DFT results

Crystal; Symmetry; Case; Theory; Result
RbMg4Sb3; P4/mmm, No. 123; -; r2SCAN+D4; me* 0.37 mₑ
Sr2UCu2S5; C2/m; +4.5% shear strain between [001] and [010]; DFT-PBEsol; total magnetic moment per atom 0.20 Bohr magnetons per atom